| Crystal | Space group | Case | Theory | Calculated energy band gap [eV] |
|---|---|---|---|---|
| Li3Ag2Cu | Amm2 | -3% biaxial strain in the (001) plane, other dimensions held | HSE06 | 0.0 |
| triclinic H7N3O2Sn2 | P-1 | - | HSE06+D3(BJ) | 4.0 |